DFT results

RbEu(CO3)2 in R-3, U: 5, valence: 3
functional: r2SCAN+U, with Eu³⁺ and U = 5 eV
energy position of the topmost occupied 4f state from r²SCAN+U: -4.1 eV
lowest-lying empty 4f level position calculated with r2SCAN + Hubbard U: 1.7 eV